Simulation summary

We ran r2SCAN+rVV10 on Sc₅SbS₄ (space group Immm) and found that its elongation of the equilibrium shape is 1.01, its flatness of the equilibrium shape is 1.06, its share of the equilibrium shape on its main form of face is 59 %, its mean surface energy of the equilibrium shape is 0.70 J/m², its formation energy of a 5 nm particle is -1.760 eV per atom and its sphericity of the equilibrium shape is 0.83.
When double perovskite Ca₃WO₆ is calculated with DFT-r2SCAN, the elongation of the equilibrium shape is 1.01, the flatness of the equilibrium shape is 1.05, the share of the equilibrium shape on its main form of face is 20 %, the mean surface energy of the equilibrium shape is 1.17 J/m², the formation energy of a 5 nm particle is -2.940 eV per atom and the sphericity of the equilibrium shape is 0.945.
We ran DFT-r2SCAN on Hf₂V₃Co (space group R3̄m) and found that its elongation of the equilibrium shape is 1.05, its flatness of the equilibrium shape is 1, its mean surface energy of the equilibrium shape is 2.69 J/m², its formation energy of a 5 nm particle is 0.166 eV per atom and its sphericity of the equilibrium shape is 0.98.
We ran DFT-r2SCAN on WMo₄ (space group C2/m) and found that its elongation of the equilibrium shape is 1, its flatness of the equilibrium shape is 1.01, its mean surface energy of the equilibrium shape is 3.193 J/m², its formation energy of a 5 nm particle is 0.391 eV per atom and its sphericity of the equilibrium shape is 0.96.
We ran r2SCAN+rVV10 on Y₂O₂(O₂) (space group C2/m) and found that its elongation of the equilibrium shape is 1.11, its flatness of the equilibrium shape is 1.03, its share of the equilibrium shape on its main form of face is 55 %, its mean surface energy of the equilibrium shape is 1.21 J/m², its formation energy of a 5 nm particle is -3.160 eV per atom and its sphericity of the equilibrium shape is 0.849.
We ran r2SCAN+rVV10 on Y₄Sb₃Se (space group Cmmm) and found that its elongation of the equilibrium shape is 1.06, its flatness of the equilibrium shape is 1, its mean surface energy of the equilibrium shape is 0.712 J/m², its formation energy of a 5 nm particle is -1.391 eV per atom and its sphericity of the equilibrium shape is 0.81.
We ran r2SCAN+rVV10 on Cu₂GaBSe₄ (space group I4̄) and found that its elongation of the equilibrium shape is 1.17, its flatness of the equilibrium shape is 1, its share of the equilibrium shape on its main form of face is 40 %, its mean surface energy of the equilibrium shape is 0.56 J/m², its formation energy of a 5 nm particle is -0.280 eV per atom and its sphericity of the equilibrium shape is 0.927.
We ran DFT-r2SCAN on cubic BAs (space group F-43m) and found that its elongation of the equilibrium shape is 1, its flatness of the equilibrium shape is 1, its mean surface energy of the equilibrium shape is 1.61 J/m², its formation energy of a 5 nm particle is 0.069 eV per atom and its sphericity of the equilibrium shape is 0.954.
When Zr₂TlC (space group P6₃/mmc) is calculated with DFT-r2SCAN, the elongation of the equilibrium shape is 1.04, the flatness of the equilibrium shape is 1, the share of the equilibrium shape on its main form of face is 46 %, the mean surface energy of the equilibrium shape is 1.76 J/m², the formation energy of a 5 nm particle is -0.492 eV per atom and the sphericity of the equilibrium shape is 0.93.
When Nb₅Al (space group Cmmm) is calculated with r2SCAN+rVV10, the elongation of the equilibrium shape is 1, the flatness of the equilibrium shape is 1.054, the share of the equilibrium shape on its main form of face is 31 %, the mean surface energy of the equilibrium shape is 2.52 J/m², the formation energy of a 5 nm particle is 0.220 eV per atom and the sphericity of the equilibrium shape is 0.95.
We ran r2SCAN+rVV10 on NaPd₂Se₃ (space group P3̄m1) and found that its elongation of the equilibrium shape is 1, its flatness of the equilibrium shape is 2.65, its share of the equilibrium shape on its main form of face is 55 %, its mean surface energy of the equilibrium shape is 0.542 J/m², its formation energy of a 5 nm particle is -0.476 eV per atom and its sphericity of the equilibrium shape is 0.79.
We ran DFT-r2SCAN on YZrN2 (space group R-3m) and found that its elongation of the equilibrium shape is 1.01, its flatness of the equilibrium shape is 1, its share of the equilibrium shape on its main form of face is 100 %, its mean surface energy of the equilibrium shape is 1.354 J/m², its formation energy of a 5 nm particle is -1.809 eV per atom and its sphericity of the equilibrium shape is 0.81.
We ran r2SCAN+rVV10 on BaMg4Ge3 (space group P4/mmm) and found that its elongation of the equilibrium shape is 1, its flatness of the equilibrium shape is 1.23, its share of the equilibrium shape on its main form of face is 53 %, its mean surface energy of the equilibrium shape is 0.88 J/m², its formation energy of a 5 nm particle is -0.331 eV per atom and its sphericity of the equilibrium shape is 0.92.
We ran DFT-r2SCAN on GdPd₂Ga (space group Pnma) and found that its elongation of the equilibrium shape is 1.07, its flatness of the equilibrium shape is 1.04, its share of the equilibrium shape on its main form of face is 21.3 %, its mean surface energy of the equilibrium shape is 1.30 J/m², its formation energy of a 5 nm particle is -0.700 eV per atom and its sphericity of the equilibrium shape is 0.97.
We ran DFT-r2SCAN on Ti₄P₃ (space group I4̄3d) and found that its elongation of the equilibrium shape is 1, its flatness of the equilibrium shape is 1, its mean surface energy of the equilibrium shape is 1.61 J/m², its formation energy of a 5 nm particle is -1.065 eV per atom and its sphericity of the equilibrium shape is 0.97.
When Bi₂S (space group P3̄m1) is calculated with r2SCAN+D4, the elongation of the equilibrium shape is 1, the flatness of the equilibrium shape is 2.19, the share of the equilibrium shape on its main form of face is 47 %, the mean surface energy of the equilibrium shape is 0.34 J/m², the formation energy of a 5 nm particle is -0.118 eV per atom and the sphericity of the equilibrium shape is 0.83.
When Mn₈Ge (space group Fmmm) is calculated with DFT-r2SCAN, the elongation of the equilibrium shape is 1, the flatness of the equilibrium shape is 1.049, the share of the equilibrium shape on its main form of face is 23 %, the mean surface energy of the equilibrium shape is 1.52 J/m², the formation energy of a 5 nm particle is 0.130 eV per atom and the sphericity of the equilibrium shape is 0.96.
When Mo₅As₄ (space group I4/m) is calculated with r2SCAN+rVV10, the elongation of the equilibrium shape is 1.29, the flatness of the equilibrium shape is 1, the share of the equilibrium shape on its main form of face is 51 %, the mean surface energy of the equilibrium shape is 1.532 J/m², the formation energy of a 5 nm particle is -0.113 eV per atom and the sphericity of the equilibrium shape is 0.90.
When Hf₂Zr₂C₃ (space group C2/m) is calculated with DFT-r2SCAN, the elongation of the equilibrium shape is 1, the flatness of the equilibrium shape is 1.09, the share of the equilibrium shape on its main form of face is 59 %, the mean surface energy of the equilibrium shape is 1.96 J/m², the formation energy of a 5 nm particle is -0.691 eV per atom and the sphericity of the equilibrium shape is 0.84.
We ran r2SCAN+rVV10 on Sc2HfS4 (space group Cmmm) and found that its elongation of the equilibrium shape is 1.01, its flatness of the equilibrium shape is 1.02, its share of the equilibrium shape on its main form of face is 61 %, its mean surface energy of the equilibrium shape is 0.774 J/m², its formation energy of a 5 nm particle is -1.944 eV per atom and its sphericity of the equilibrium shape is 0.85.
When CeIr3Si2 (space group Imma) is calculated with DFT-r2SCAN, the elongation of the equilibrium shape is 1.01, the flatness of the equilibrium shape is 1.08, the mean surface energy of the equilibrium shape is 1.84 J/m², the formation energy of a 5 nm particle is -0.784 eV per atom and the sphericity of the equilibrium shape is 0.94.
When EuNiSi₃ (space group I4mm) is calculated with DFT-r2SCAN, the elongation of the equilibrium shape is 1.17, the flatness of the equilibrium shape is 1, the share of the equilibrium shape on its main form of face is 40 %, the mean surface energy of the equilibrium shape is 1.188 J/m², the formation energy of a 5 nm particle is -0.424 eV per atom and the sphericity of the equilibrium shape is 0.95.
We ran DFT-r2SCAN on Nb₈Rh (space group I4/mmm) and found that its elongation of the equilibrium shape is 1.03, its flatness of the equilibrium shape is 1, its share of the equilibrium shape on its main form of face is 36.8 %, its mean surface energy of the equilibrium shape is 2.41 J/m², its formation energy of a 5 nm particle is 0.174 eV per atom and its sphericity of the equilibrium shape is 0.95.
We ran r2SCAN+rVV10 on Sc₅SnTe₅ (space group C2/m) and found that its elongation of the equilibrium shape is 1.07, its flatness of the equilibrium shape is 1.08, its share of the equilibrium shape on its main form of face is 34 %, its mean surface energy of the equilibrium shape is 0.60 J/m², its formation energy of a 5 nm particle is -1.145 eV per atom and its sphericity of the equilibrium shape is 0.83.